formula, space group, theory, result
Na2TiO3, Imm2, HSE, calculated lowest direct bandgap 5.233 eV
SrHgSi, P63/mmc, vdW-DF-cx, formation enthalpy -0.46 eV atom⁻¹